First-principles data

Ca4LaO(BO3)3 (Cm); DFT (r2SCAN); dimensionless Fröhlich coupling strength for electrons 3.36; electron polaron binding energy 204 meV; Fröhlich electron-phonon coupling parameter for holes 5.85; averaged LO-phonon energy E<sub>LO</sub> 57 meV
AgMg<sub>2</sub>InS<sub>4</sub> (Cm); DFT (r2SCAN); dimensionless Fröhlich coupling strength for electrons 0.785; electron polaron binding energy 28 meV; electron polaron effective mass 0.26 m₀; Fröhlich electron-phonon coupling parameter for holes 2.08; hole polaron stabilization energy 75 meV; polaron mass for holes 2.0 m₀